DFT results

With DFT (PBEsol), we obtain for Zr2HfTiO8 (Immm) (+1.6% biaxial strain in the (001) plane, other dimensions held) a hole mass (harmonic mean over directions) of 1.982 m_e, an energy relative to the unstrained cell of 10.86 meV/atom and a mean in-plane stress, positive in tension of 9.125 GPa.
Calculations on Cu2ScGaO4 (P-3m1) with DFT (PBEsol) (remark: doubtful) yield a hole mass (harmonic mean over directions) of 1.251 m_e, an elastic constant C11 of 215.7 GPa, an elastic constant C12 of 80.72 GPa, a Poisson's ratio (Hill average) of 0.353 and a longitudinal speed of sound in a polycrystal of 6.401 km/s.
With r2SCAN meta-GGA, we obtain for BaSr2P2O8 (R-3m) (+4.5% biaxial strain in the (0001) plane) a hole mass (harmonic mean over directions) of 2.286 m_e.
Calculations on AlGa5N6 (R3) ((0001) biaxial strain, ε = -2.4%) with r2SCAN meta-GGA yield a hole mass (harmonic mean over directions) of 0.550 m_e, an energy relative to the unstrained cell of 19.75 meV/atom and a mean in-plane stress, positive in tension of -11.93 GPa.
Calculations on TiSi4C5 (R3m) (at 4 GPa) with DFT-LDA yield a hole mass (harmonic mean over directions) of 0.767 m_e.
With GFN1-xTB (tight binding), we obtain for ordered Sn0.125Si0.875C (Pm) a hole mass (harmonic mean over directions) of 1.151 m_e.
Calculations on ordered GeS0.5Se0.5 (Pmm2) with GLLB-SC yield a hole mass (harmonic mean over directions) of 0.122 m_e.
With DFT (PBE), we obtain for Y2Ge2O5 (P-3m1) a hole mass (harmonic mean over directions) of 1.542 m_e.
With DFT-LDA, we obtain for ordered W0.5Mo0.5SSe (Pm) a hole mass (harmonic mean over directions) of 0.779 m_e.
With DFT (PBE), we obtain for Mo2SeTe3 (P3m1) (-0.75% biaxial strain in the (0001) plane) a hole mass (harmonic mean over directions) of 1.528 m_e.
Calculations on CuAuO (Cmme) with PBE+U yield a hole mass (harmonic mean over directions) of 0.396 m_e.
Calculations on Al3As2Sb (P3m1) with DFT (PBE) yield a hole mass (harmonic mean over directions) of 0.217 m_e, a shear modulus (Hill average) of 34.98 GPa, a Young's modulus (Hill average) of 87.73 GPa, an elastic constant C11 of 111.2 GPa and an elastic constant C12 of 35.32 GPa.